K2Dy2Cu4Sc2S9 [C2/m] / DFT-r2SCAN / bulk modulus 65 GPa
Ti16N17 [P-3m1] / r²SCAN+rVV10 / bulk modulus 292 GPa
LiIrIn$_{2}$ [Fm$\bar{3}$m] / DFT-PBEsol / bulk modulus 119 GPa
Ta10Te5Se13 [Cm] / r²SCAN+rVV10 / bulk modulus 71 GPa
Mo$_{20}$FeSi$_{42}$ [P2] / DFT-r2SCAN / bulk modulus 218 GPa
EuPb$_{2}$Bi [P4/mmm] / r²SCAN+rVV10 / bulk modulus 47 GPa
ZnTh$_{2}$N$_{2}$ [I4/mmm] / DFT-r2SCAN / bulk modulus 71 GPa
MgBe$_{4}$TeSe$_{4}$ [Cc] / r²SCAN+rVV10 / bulk modulus 69 GPa
ScMnAl [Imma] / DFT-r2SCAN / bulk modulus 80 GPa
CuW2O6 [R32] / DFT-r2SCAN / bulk modulus 184 GPa
NaLa$_{7}$Zr$_{6}$N$_{14}$ [R$\bar{3}$] / DFT-r2SCAN / bulk modulus 170 GPa
Co$_{10}$Ni$_{3}$Si$_{30}$ [R$\bar{3}$m] / DFT-r2SCAN / bulk modulus 169 GPa